DFT results

1. a free-standing (110) film of 8 cation layers cut from anatase (I41/amd) TiO2, bare: r2SCAN+rVV10 (remark: not checked against measurements; these methods wrongly put other TiO2 phases below rutile) energy relative to the bulk rutile (P42/mnm) phase 590.3 meV per cation, energy of the crystal that it was cut from relative to the bulk rutile (P42/mnm) phase -4.3 meV per cation